Calculated properties

r²SCAN predicts that the (0001) facet of hexagonal Hf3ZrIn3 (P63/m, no. 176) (10.0 Å thin film) has a work function Φ of 4.2 eV.